Computed values

Q: What does r2SCAN give for a (010)-oriented HfTaNbC₃ surface (Imm2) (film thickness 4.5 Å)?
A: The work function φ is 3.11 eV.

Task: estimate the HSE06@PBE result for a (010)-oriented ordered AlAs₀.₇₅Sb₀.₂₅ surface (Cm) (film thickness 8.3 Å).
Answer: conduction band minimum below the vacuum level 3.90 eV

Task: estimate the PBE result for a (100)-oriented ordered W₀.₅Mo₀.₅Si₂ surface (C2/m) (film thickness 7.9 Å).
Answer: work function φ 4.48 eV

Task: estimate the r2SCAN result for a free-standing 2D crystal of 6R-TaS₂ (thickness 1 layer).
Answer: DOS within ~0.2 eV of EF 0.472 states/eV per atom

Q: What does r2SCAN give for PdNiSi2 (Pmn21)?
A: The DOS within ~0.2 eV of EF is 0.284 states/eV per atom.

Q: What does PW91 give for ordered ZnSe₀.₅Te₀.₅ (P3m1)?
A: The effective mass of electrons is 0.08 mₑ.

Q: What does TPSS give for a sheet of In2SeS (R3m) (4 layers)?
A: The calculated VBM–CBM gap is 0.89 eV.

Task: estimate the PBE+D3(BJ) result for a neutral Te-on-Se antisite in a sheet of Al2TeSe (36-atom cell) (remark: doubtful).
Answer: conduction band minimum below the vacuum level 3.62 eV

Task: estimate the PBE result for Cl replacing F in LiF (Fm3̄m) (1/27 substitution).
Answer: ΔE_sub 3.44 eV

Q: What does PBE give for a (112̄0)-oriented Nb₂MoCN₂ surface (P6̄m2) (film thickness 5.9 Å)?
A: The mean nearest-neighbor separation is 2.096 Å, the geometric slab thickness excluding atomic radii is 4.337 Å and the min. internuclear distance is 2.005 Å.

Task: estimate the PET-MAD-S 1.6+D3(BJ) (machine-learned potential) result for Sb₂Se₂Te (R3m).
Answer: heat of formation -0.25 eV per atom

Task: estimate the SevenNet-0 (machine-learned potential) result for Fe2Pt3Ni (P2/m) (remark: without LO-TO splitting).
Answer: highest-frequency Γ mode without LO–TO splitting 188 cm-1

Task: estimate the PBEsol result for Cd replacing Ga in ordered In₀.₅Ga₀.₅P (P3m1) (1/9 substitution).
Answer: length of lattice vector a 3.998 Å, c-axis lattice parameter 6.610 Å, average distance from the impurity site to the 4 nearest atoms 2.532 Å and volumetric strain based on volume per atom 0.887 %

Q: What does PBE give for In₂GaAl₃P₃N₃ (Cm)?
A: The hole effective mass mh* harmonically averaged over directions is 0.443 mₑ and the formation energy referenced to the P31m phases of In₂GaAl₃N₆ and In₂GaAl₃P₆ is 87.57 meV per atom.

Q: What does PBEsol give for Zr replacing Ta in ordered Ta₀.₅Nb₀.₅W (P2/m) (12.5% Zr doping)?
A: The DOS within ~0.4 eV of EF is 0.696 states/eV per atom.

Q: What does LDA give for ordered K₀.₅Na₁.₅Te (P4̄m2)?
A: The heat of formation is -0.92 eV per atom.